According to r²SCAN, Li_Ti in α-TiAu (1 out of 16) has a mean density of states in a window of roughly ±0.4 eV centred on EF of 0.650 states/eV per atom.
According to BEEF-vdW, L21 TaCo₂Ga has a computed VBM–CBM gap of 0.00 eV.